Computed values

Calculations on MgLaSn (I4/mmm) with PBEsol yield a lowest optical phonon at the zone centre (negative if imaginary) of 62.25 cm⁻¹. With PBEsol, we obtain for bismuth substituting for copper (site 1 of 2) in BaCu3O4 (Cmmm) (doped with 8.33% bismuth) a density of states within about 0.4 eV of the Fermi level of 0.351 states/eV per atom, a spin polarisation near the Fermi level of -1.39 %, a net spin moment of the cell of 1.473 μB and a largest spin moment on one atom of 0.180 μB. With r2SCAN, we obtain for a neutral fluorine-site vacancy in CsFeGaF6 (P312) (cell size N_atoms = 27) a net spin moment of the cell of 13 μB and a largest spin moment on one atom of 3.761 μB. Calculations on the (10-10) surface of V3Mo2Cr4 (P-3m1) (14.4 Å thick film) with N12 (remark: doubtful: it includes the strain energy of another functional's geometry) yield a surface energy of 3.48 J/m2. With HSE06, we obtain for Sr4Au4BiSb (P4/m) a density of states within about 0.4 eV of the Fermi level of 0.414 states/eV per atom. Calculations on Sc2Ti3Mn3P4 (Pmm2) with LDA yield a calculated band gap of 0.00 eV. With PBEsol, we obtain for the (100) surface of WRhPtNi (I-4m2) (9.5 Å thick film) a density of states within about 0.2 eV of the Fermi level of 1.020 states/eV per atom. Calculations on tellurium substituting for iodine in AlSeI (C2/m) (1/12 substitution) with r2SCAN+D3(BJ)-ATM yield a net spin moment of the cell of 1 μB and a largest spin moment on one atom of 0.403 μB. With B1WC, we obtain for hafnium substituting for tantalum (site 2 of 2) in β-bismuth orthotantalate (1/4 substitution) (remark: doubtful) a net spin moment of the cell of 0.500 μB and a largest spin moment on one atom of 0.105 μB. With HSE06, we obtain for Ag2Co2TeO6 (C2/m) a largest spin moment on one atom of 2.709 μB. With PET-MAD-S 1.6 (machine-learned potential), we obtain for Ti2NbZn (I4/mmm) a bulk modulus of 115 GPa. With HSE06, we obtain for the (10-11) surface of Mo3N2 (R-3c) (4.2 Å film) a density of states within about 0.2 eV of the Fermi level of 0.343 states/eV per atom. Calculations on a neutral hafnium-on-iridium antisite defect in ScHfIrPd (F-43m) (cell size N_atoms = 32) with r2SCAN yield a mean outward shift of the defect site's first shell of neighbours of 0.082 Å and a largest shift of a host atom of 0.100 Å. With r2SCAN+rVV10, we obtain for V8W (I4/mmm) a density of states within about 0.4 eV of the Fermi level of 1.408 states/eV per atom. With PBEsol, we obtain for a neutral silver-site vacancy in AgGa7 (Fm-3m) (32-site supercell, μ_Ga at the Ga-rich limit) (remark: doubtful) a defect formation energy of 0.34 eV. With r2SCAN+SOC, we obtain for filled skutterudite SrPt4Ge12 a density of states within about 0.4 eV of the Fermi level of 0.459 states/eV per atom. With HSE06, we obtain for Mo2CrIr5 (Amm2) a density of states within about 0.4 eV of the Fermi level of 0.481 states/eV per atom. Calculations on a neutral W vacancy (next to 2 Se and 4 Te) in WMoSeTe3 (Pmm2) (24-atom cell, from the pure elements) with revTPSS (remark: doubtful: it includes the strain energy of another functional's geometry) yield a defect formation energy of 3.30 eV. Calculations on a neutral tellurium-site vacancy in SnSTe (Imma) (supercell size: 36 atoms, reference: pure elements) with PET-OMat-S (machine-learned potential) yield a defect formation energy of 0.48 eV. Calculations on K substituting for La in LaCo2BP (I4mm) (1 in 5) with r2SCAN yield a lattice constant a of 3.630 Å, a lattice constant c of 11.07 Å, a mean distance from the doped site to its 22 nearest neighbours of 3.337 Å and a change in volume per atom of 0.722 %. Calculations on the (11-20) surface of Sr2YSbO6 (R-3) (8.8 Å thick film) with HSE06 yield an electron affinity of 2.63 eV. With r2SCAN, we obtain for ordered Cd0.5Zn0.5Te (Cm) a mean electron mass of 0.11 m_e. Calculations on Ti2Rh2AsP (P-4m2) with RPA@r2SCAN yield an energy of mixing from TiRhAs and TiRhP in the F-43m structure of 2.693 meV/atom. With BEEF-vdW, we obtain for Pt substituting for Ir in TiIrCoAl (F-43m) (1 in 8) (remark: doubtful: it includes the strain energy of another functional's geometry) a substitution energy of 0.27 eV.